Simulation summary

Q: What does LC-ωPBE give for V_O near the a-Al₂O₃/a-SiO₂ interface (0.9 Å into the amorphous SiO2 from interface 1, total charge 0, reaction: Si-Si + a free H atom → Si• + H-Si, or a bridge of H) (remark: one path at one site in one model; the reactants have a lower arrangement; not checked against measurements)?
A: The initial-state energy vs. neutral site plus a gas-phase H atom is 0.02 eV.

Task: estimate the RPBE//r2SCAN+rVV10 result for the etch step (*N)3Si(OH) + H2O(g) → (*N)2Si(OH)2 + *NH (H2O breaking the Si-N back bond) on amorphous Si₃N₄ with NH₂ and NH surface densities of 4.3 and 4.3 nm⁻² (cleavage of the 1.77 Å bond of the Si initially coordinated by O at 1.65 Å and N at 1.74, 1.75 and 1.77 Å, cell area 1.16 nm²) (remark: r2SCAN+rVV10 missed its lab check on barriers; a lower path may exist; its edge-sharing tetrahedra may be unusually reactive; one patch of a glass that a learned potential made; one site of one small amorphous model; the surface is metastable, as it has a lower form).
Answer: intrinsic activation barrier (referenced to the adsorbed reactants) 2.28 eV, energy of the transition state with respect to the infinitely separated reactants 2.15 eV and reverse barrier height 1.01 eV

Task: estimate the r2SCAN molecular dynamics result for a primary O recoil in HfO₂ (m-phase baddeleyite, axes a < b < c, monoclinic angle 99°, bound to 3 Hf, 192-atom cell, 0 K, struck atom sent about 3° off [1̄00], 59° away from pointing at a bonded neighbour, with an impact parameter of 1.0 Å relative to the Hf atom 3.4 Å in front) (remark: this method missed its lab check in oxides; the pseudopotentials are a few % off in the closest collision).
Answer: TDE for any surviving defect 41.0 eV and TDE for Frenkel pair production (PKA or any other atom) 41.0 eV

Q: What does HSE06 give for a pair made of a Zr-on-Al substitution and a Zr-on-Al substitution in AlN (charge -1, spin 1/2, about Cs symmetry, nucleus: Al with 4 N at 1.88 to 1.90 Å, 5.4 Å from the atom with the most spin, mean of 2 alike) (remark: the isotropic part lacks core polarization)?
A: The smallest-magnitude principal component of A(²⁷Al) is 5.87 MHz, the principal ²⁷Al hyperfine coupling of second-largest magnitude is 5.90 MHz and the principal ²⁷Al hyperfine coupling of largest magnitude is 7.17 MHz.

Q: What does optB88-vdW//rev-vdW-DF2 give for the reaction Co(EtCp)2(g) + 5 CH3CH2OH(g) → Co(s) + 5 CH3CHO(g) + 7 C2H4(g) (remark: this method missed its lab check, putting depositions too far uphill)?
A: The ZPE-uncorrected reaction energy (electronic energies only) is 5.92 eV, the ΔG_rxn (200 °C, each gas at 1 bar) is 0.22 eV, the ΔG_rxn (300 °C, each gas at 1 bar) is -0.79 eV and the ΔG_rxn (400 °C, each gas at 1 bar) is -1.80 eV.

Q: What does HISS give for interstitial H near the interface of amorphous ZrO2 on amorphous Al2O3 (1.9 Å into the amorphous ZrO2 from interface 2, bonded to 1 O at charge +1, bonded to 2 Zr at charge -1, Fermi level at the VBM of amorphous ZrO2, against H2 molecules) (remark: one site in one model; not checked against measurements)?
A: The ΔHf (q = +1) is -4.29 eV and the ΔHf (q = -1) is 4.82 eV.

Q: What does r2SCAN+rVV10 give for an isolated manganese adatom on the (110) surface of copper subjected to 3% tensile biaxial strain (remark: the adatom is metastable, as it's lower once it enters or rearranges the surface)?
A: The energy change on exchange with a surface atom is -0.192 eV.

Q: What does RPBE+D4 give for P substituting for Ti at the coincidence interface of C54 TiSi₂(001) with two sheets of graphene (area per solute 0.59 nm², surface cells matched 1:4, θ = 0.1°, ε_graphene = -2.8% and -3.4%, a < b < c convention) (remark: not checked against measurements; an idealized interface, with no sites tried inside the graphene; the solute relaxes over 1 Å off that site)?
A: The segregation energy at the most stable site, relative to a substitutional site in bulk TiSi₂ (negative = favorable segregation) is -3.57 eV.

Task: estimate the r²SCAN result for interstitial hydrogen near the interfaces of SiO₂ with the two polar faces of Al₀.₂₅Ga₀.₇₅N (3.4 Å into the Al0.25Ga0.75N from interface 1, the metal face, (0001), of Al0.25Ga0.75N against SiO2, bonded to 1 N at charge +1, bonded to 2 Al + 1 Ga at charge -1) (remark: one site in one model; its depth differs with its charge; the same calculation in HSE06 missed its lab check).
Answer: defect transition level (+1/-1) above EV of Al₀.₂₅Ga₀.₇₅N 2.21 eV

Q: What does HSE06 on r2SCAN geometries give for a Ga atom (bonded to 4 O; 3.12 Å from the defect) at an O vacancy (charge +2; the missing O was bonded to 2 Ga and 2 Zn; nearest metals Ga at 1.7 Å, Zn at 2.1 Å, Ga at 2.5 Å, Zn at 2.7 Å and Ga at 3.1 Å) in amorphous InGaZnO4 of low density (4.75 g/cm³) (remark: such values missed their lab check; a learned potential made the glass; includes a lasting rearrangement of the glass; the sign means little, as η is near 1)?
A: The ⁷¹Ga quadrupolar coupling constant C_Q is -9.0 MHz.

Q: What does rev-vdW-DF2 give for Cu(CH3N(CH2)CH2CH(CH3)O) adsorbed on Al/Cu-terminated θ-CuAl2(101) (remark: the surface itself rearranges)?
A: The shortest Cu–Al bond length between adsorbate and surface is 2.42 Å, the minimum Cu(ads)-Cu(surf) bond distance is 2.54 Å, the shortest C–Al bond length between adsorbate and surface is 2.43 Å, the shortest N–Al bond length between adsorbate and surface is 1.99 Å, the shortest O–Al bond length between adsorbate and surface is 1.82 Å and the shortest O–Cu bond length between adsorbate and surface is 2.07 Å.

Task: estimate the r²SCAN result for O in an interstitial site at the coherent twin boundary with (112) twin plane in cubic Ta [Im3̄m] (after a lateral shift from the ideal structure) (remark: not checked against measurements; may be too low, as whole planes slid; may not be converged with the cell's size).
Answer: segregation energy at the lowest-energy site in the fault (negative = bound) -0.450 eV